Computed values

- SiC (P-4m2): SCAN (remark: doubtful: it includes the strain energy of another functional's geometry) formation energy 0.6 eV per atom [measured: SiC (β, F-43m): formation enthalpy -65.27 kJ/mol, or -0.3382 eV/atom (298.15 K)]
- Y4Ge2BrCl3 (Cm): HSE06+D3(BJ) formation energy -1.9 eV per atom
- MoPtZn (P4mm): MS1 formation energy -0.3 eV per atom
- Ag3Ge (Pm-3m): WC formation energy 0.1 eV per atom